tetragonal Co2 Fe5 Ni2 Pd1 (P4/mmm, no. 123), +1.5% [001] uniaxial strain, lateral dimensions fixed
functional: EAM (force field)
remark: doubtful: it relaxed to a cell whose proportions differ from the given one's by over 8%
ΔE vs. the undeformed cell: 1.307 meV/atom
uniaxial stress (tension positive): 2.352 GPa

orthorhombic O8 Ti3 Zr1 (C222, no. 21), uniaxially strained by -3% along [001]
functional: GFN1-xTB (tight binding)
ΔE vs. the undeformed cell: 4.933 meV/atom
uniaxial stress (tension positive): -4.809 GPa

monoclinic Au3 Ni3 Sn2 (Pm, no. 6), (001) biaxial strain, ε = -0.5%
functional: DFT-PBE
ΔE vs. the undeformed cell: 0.280 meV/atom
half-trace of the in-plane stress tensor (compression negative): -0.468 GPa

cubic Cr3 Ge1 (Pm$\bar{3}$m, no. 221), (111) biaxial strain, ε = -2.25%
functional: MACE-MPA-0 (machine-learned potential)
ΔE vs. the undeformed cell: 12.63 meV/atom
half-trace of the in-plane stress tensor (compression negative): -7.717 GPa

orthorhombic As1 Ga2 Sb1 (Pmm2, no. 25), (001) biaxial strain, ε = +1%
functional: DFT-PBE
ΔE vs. the undeformed cell: 1.331 meV/atom
half-trace of the in-plane stress tensor (compression negative): 0.865 GPa

Cd2HgZnSe4 (Cm), +2% biaxial strain in the (001) plane, other dimensions held
functional: DFT-PBE
ΔE vs. the undeformed cell: 7.037 meV/atom
half-trace of the in-plane stress tensor (compression negative): 1.892 GPa

wurtzite copper(I) chloride (P6$_3$mc, no. 186), (0001) biaxial strain, ε = +1%
functional: GFN1-xTB (tight binding)
ΔE vs. the undeformed cell: 0.959 meV/atom
half-trace of the in-plane stress tensor (compression negative): 0.734 GPa

1T-HfSe2 (P-3m1), +3% biaxial strain in the (0001) plane, other dimensions held
functional: DFT (LDA)
ΔE vs. the undeformed cell: 19.60 meV/atom
half-trace of the in-plane stress tensor (compression negative): 4.238 GPa

In2PbP2 (Cmcm), -1.6% uniaxial strain along [100]
functional: PET-OMat-S (machine-learned potential)
ΔE vs. the undeformed cell: 1.809 meV/atom
uniaxial stress (tension positive): -1.391 GPa

MoSe2, sheet, +2% uniaxial strain in its plane, at right angles to a shortest lattice vector
functional: optB86b-vdW
ΔE vs. the undeformed cell: 4.047 meV/atom
in-plane uniaxial stress (+ tensile, − compressive): 2.075 N/m

tetragonal Co1 Mn1 Ni6 (P4/mmm, no. 123), uniaxially strained by -1.5% along [001]
functional: MEAM (force field)
ΔE vs. the undeformed cell: 1.111 meV/atom
uniaxial stress (tension positive): -2.104 GPa

Nb3VC2 (P3m1), +3% shear strain between [1-100] and [11-20]
functional: MACE-MPA-0 (machine-learned potential)
ΔE vs. the undeformed cell: 4.472 meV/atom
shear stress σ$_s$: 3.588 GPa